Simulation summary

When LuOF (space group P21/c) is calculated with HSE06, the aa component of the lattice thermal conductivity tensor at 300 K (phonon Boltzmann equation, DFT-HSE06) is 5.33 W/(m·K), the b-axis lattice thermal conductivity at 300 K (HSE06, phonon BTE) is 7.29 W/(m·K), the lattice part of the thermal conductivity parallel to c at 300 K (Boltzmann transport theory, HSE06 hybrid DFT) is 8.60 W/(m·K), the phonon mean free path at 50% cumulative lattice thermal conductivity at 300 K (BTE, HSE06) is 29.8 nm, the average isotopically pure lattice thermal conductivity at 300 K (BTE, HSE06) is 7.15 W/(m·K) and the fractional four-phonon scattering rate Γ4/Γ_tot of heat-carrying phonons at 300 K from the HSE06 Boltzmann transport equation (BTE) is 6.3 %.
We ran HSE06 on half-Heusler YNiBi (space group F-43m) and found that its aa component of the lattice thermal conductivity tensor at 300 K (phonon Boltzmann equation, DFT-HSE06) is 7.65 W/(m·K), its b-axis lattice thermal conductivity at 300 K (HSE06, phonon BTE) is 7.65 W/(m·K), its lattice part of the thermal conductivity parallel to c at 300 K (Boltzmann transport theory, HSE06 hybrid DFT) is 7.65 W/(m·K), its phonon mean free path at 50% cumulative lattice thermal conductivity at 300 K (BTE, HSE06) is 37.4 nm, its average isotopically pure lattice thermal conductivity at 300 K (BTE, HSE06) is 7.73 W/(m·K) and its fractional four-phonon scattering rate Γ4/Γ_tot of heat-carrying phonons at 300 K from the HSE06 Boltzmann transport equation (BTE) is 5.4 %.
We ran HSE06 on chalcopyrite CdSiAs2 and found that its aa component of the lattice thermal conductivity tensor at 300 K (phonon Boltzmann equation, DFT-HSE06) is 8.74 W/(m·K), its b-axis lattice thermal conductivity at 300 K (HSE06, phonon BTE) is 8.74 W/(m·K), its lattice part of the thermal conductivity parallel to c at 300 K (Boltzmann transport theory, HSE06 hybrid DFT) is 7.84 W/(m·K), its phonon mean free path at 50% cumulative lattice thermal conductivity at 300 K (BTE, HSE06) is 272.2 nm, its average isotopically pure lattice thermal conductivity at 300 K (BTE, HSE06) is 8.56 W/(m·K) and its fractional four-phonon scattering rate Γ4/Γ_tot of heat-carrying phonons at 300 K from the HSE06 Boltzmann transport equation (BTE) is 13.0 %.
We ran HSE06 on pyrochlore La2Hf2O7 (space group Fd-3m) and found that its aa component of the lattice thermal conductivity tensor at 300 K (phonon Boltzmann equation, DFT-HSE06) is 2.43 W/(m·K), its b-axis lattice thermal conductivity at 300 K (HSE06, phonon BTE) is 2.43 W/(m·K), its lattice part of the thermal conductivity parallel to c at 300 K (Boltzmann transport theory, HSE06 hybrid DFT) is 2.43 W/(m·K), its phonon mean free path at 50% cumulative lattice thermal conductivity at 300 K (BTE, HSE06) is 27.5 nm, its average isotopically pure lattice thermal conductivity at 300 K (BTE, HSE06) is 2.43 W/(m·K) and its fractional four-phonon scattering rate Γ4/Γ_tot of heat-carrying phonons at 300 K from the HSE06 Boltzmann transport equation (BTE) is 14.2 %.
When AlVO3 (space group R-3) is calculated with HSE06 (remark: without scattering by spins), the aa component of the lattice thermal conductivity tensor at 300 K (phonon Boltzmann equation, DFT-HSE06) is 20.76 W/(m·K), the b-axis lattice thermal conductivity at 300 K (HSE06, phonon BTE) is 20.88 W/(m·K), the lattice part of the thermal conductivity parallel to c at 300 K (Boltzmann transport theory, HSE06 hybrid DFT) is 22.48 W/(m·K), the average isotopically pure lattice thermal conductivity at 300 K (BTE, HSE06) is 21.61 W/(m·K) and the lattice thermal conductivity (LTC) along the highest-LTC direction, HSE06-BTE, 300 K is 22.93 W/(m·K).
We ran HSE06 on stannite CuZn2GaSe4 (space group I-42m) and found that its aa component of the lattice thermal conductivity tensor at 300 K (phonon Boltzmann equation, DFT-HSE06) is 8.15 W/(m·K), its b-axis lattice thermal conductivity at 300 K (HSE06, phonon BTE) is 8.15 W/(m·K), its lattice part of the thermal conductivity parallel to c at 300 K (Boltzmann transport theory, HSE06 hybrid DFT) is 9.22 W/(m·K), its phonon mean free path at 50% cumulative lattice thermal conductivity at 300 K (BTE, HSE06) is 134.3 nm, its average isotopically pure lattice thermal conductivity at 300 K (BTE, HSE06) is 8.64 W/(m·K) and its fractional four-phonon scattering rate Γ4/Γ_tot of heat-carrying phonons at 300 K from the HSE06 Boltzmann transport equation (BTE) is 13.0 %.
We ran HSE06 on ordered Cd0.2Zn0.8S (space group P3m1) and found that its aa component of the lattice thermal conductivity tensor at 300 K (phonon Boltzmann equation, DFT-HSE06) is 14.20 W/(m·K), its b-axis lattice thermal conductivity at 300 K (HSE06, phonon BTE) is 14.20 W/(m·K), its lattice part of the thermal conductivity parallel to c at 300 K (Boltzmann transport theory, HSE06 hybrid DFT) is 8.30 W/(m·K), its phonon mean free path at 50% cumulative lattice thermal conductivity at 300 K (BTE, HSE06) is 183.8 nm, its average isotopically pure lattice thermal conductivity at 300 K (BTE, HSE06) is 12.93 W/(m·K) and its fractional four-phonon scattering rate Γ4/Γ_tot of heat-carrying phonons at 300 K from the HSE06 Boltzmann transport equation (BTE) is 20.0 %.
We ran HSE06 on BiGaTeO6 (space group P312) and found that its aa component of the lattice thermal conductivity tensor at 300 K (phonon Boltzmann equation, DFT-HSE06) is 5.00 W/(m·K), its b-axis lattice thermal conductivity at 300 K (HSE06, phonon BTE) is 5.00 W/(m·K), its lattice part of the thermal conductivity parallel to c at 300 K (Boltzmann transport theory, HSE06 hybrid DFT) is 4.02 W/(m·K), its phonon mean free path at 50% cumulative lattice thermal conductivity at 300 K (BTE, HSE06) is 16.1 nm, its average isotopically pure lattice thermal conductivity at 300 K (BTE, HSE06) is 4.70 W/(m·K) and its fractional four-phonon scattering rate Γ4/Γ_tot of heat-carrying phonons at 300 K from the HSE06 Boltzmann transport equation (BTE) is 9.9 %.
When In2MoO6 (space group P4_2/mnm) is calculated with HSE06, the aa component of the lattice thermal conductivity tensor at 300 K (phonon Boltzmann equation, DFT-HSE06) is 5.99 W/(m·K), the b-axis lattice thermal conductivity at 300 K (HSE06, phonon BTE) is 5.99 W/(m·K), the lattice part of the thermal conductivity parallel to c at 300 K (Boltzmann transport theory, HSE06 hybrid DFT) is 5.54 W/(m·K), the phonon mean free path at 50% cumulative lattice thermal conductivity at 300 K (BTE, HSE06) is 13.3 nm, the average isotopically pure lattice thermal conductivity at 300 K (BTE, HSE06) is 5.89 W/(m·K) and the fractional four-phonon scattering rate Γ4/Γ_tot of heat-carrying phonons at 300 K from the HSE06 Boltzmann transport equation (BTE) is 9.9 %.
When CuZnGaSe3 (space group Cm) is calculated with HSE06, the aa component of the lattice thermal conductivity tensor at 300 K (phonon Boltzmann equation, DFT-HSE06) is 6.68 W/(m·K), the b-axis lattice thermal conductivity at 300 K (HSE06, phonon BTE) is 7.61 W/(m·K), the lattice part of the thermal conductivity parallel to c at 300 K (Boltzmann transport theory, HSE06 hybrid DFT) is 6.33 W/(m·K), the phonon mean free path at 50% cumulative lattice thermal conductivity at 300 K (BTE, HSE06) is 121.7 nm, the average isotopically pure lattice thermal conductivity at 300 K (BTE, HSE06) is 7.02 W/(m·K) and the fractional four-phonon scattering rate Γ4/Γ_tot of heat-carrying phonons at 300 K from the HSE06 Boltzmann transport equation (BTE) is 12.3 %.
We ran HSE06 on ZrRhSb (space group F-43m) and found that its aa component of the lattice thermal conductivity tensor at 300 K (phonon Boltzmann equation, DFT-HSE06) is 22.26 W/(m·K), its b-axis lattice thermal conductivity at 300 K (HSE06, phonon BTE) is 22.26 W/(m·K), its lattice part of the thermal conductivity parallel to c at 300 K (Boltzmann transport theory, HSE06 hybrid DFT) is 22.26 W/(m·K), its phonon mean free path at 50% cumulative lattice thermal conductivity at 300 K (BTE, HSE06) is 68.3 nm, its average isotopically pure lattice thermal conductivity at 300 K (BTE, HSE06) is 23.29 W/(m·K) and its fractional four-phonon scattering rate Γ4/Γ_tot of heat-carrying phonons at 300 K from the HSE06 Boltzmann transport equation (BTE) is 5.6 %.
We ran HSE06 on double perovskite Ba2MnWO6 (space group Fm-3m) (remark: without scattering by spins) and found that its aa component of the lattice thermal conductivity tensor at 300 K (phonon Boltzmann equation, DFT-HSE06) is 3.79 W/(m·K), its b-axis lattice thermal conductivity at 300 K (HSE06, phonon BTE) is 3.79 W/(m·K), its lattice part of the thermal conductivity parallel to c at 300 K (Boltzmann transport theory, HSE06 hybrid DFT) is 3.79 W/(m·K), its average isotopically pure lattice thermal conductivity at 300 K (BTE, HSE06) is 3.80 W/(m·K) and its lattice thermal conductivity (LTC) along the highest-LTC direction, HSE06-BTE, 300 K is 3.79 W/(m·K).